Calculated properties

r²SCAN+U run on hexagonal potassium nickel trichloride (#194) finished: electron density of states mass = 13 m_e, effective density of conduction states at 300 K = 1.2e+21 per cm³, distance to the next conduction band of its spin = 0.00 eV, hole mass = 3.6 m_e, hole density of states mass = 5.8 m_e, effective density of valence states at 300 K = 3.5e+20 per cm³